When the band of the antisymmetric C-H stretch of CH3 bonded to N (the lower in wavenumber of 2 such; one mode per cell) at the reacting site after the step O-H* + SiMe2(NMe2)2 → O-SiMe(NMe2)2* + CH4 on amorphous SiO₂ surface model (OH coverage = 4.1 nm⁻²) (cell area 1.5 nm²) is calculated with rev-vdW-DF2 (remark: not checked against measurements; one small patch, and a learned potential made the glass; the product may have lower forms), the IR intensity per cell with the field normal to the surface is 0.8 km/mol. We ran PBEsol on the band of the scissor of SiH2 bonded to C and Ge (one mode per cell) at the reacting site after the step SiH3CH3(g) → SiH2CH3* + H* (at the two atoms of one dimer (bare Si and bare Ge)) on clean 2×1-reconstructed Si(001) surface (cell area 2.4 nm²) (remark: not checked against measurements; the product may have lower forms) and found that its IR intensity per cell with the field normal to the surface is 1.5 km/mol. We ran r2SCAN+rVV10 on the band of the rock of NH2 bonded to Hf and Si (mixed with the twist of NH2 bonded to Hf and Si; one mode per cell) at the reacting site before the step N-HfCl3* + NH3 → N-HfCl2(NH2)* + HCl (earlier: HfCl4 binds at N-H and loses Cl as HCl) on β-Si₃N₄(0001) with surface densities of 6.0 nm⁻² for NH₂ and 6.0 nm⁻² for NH (cell area 1.5 nm²) (remark: not checked against measurements; less sure, as it couples to atoms that were held) and found that its IR intensity per cell with the field normal to the surface is 0.5 km/mol.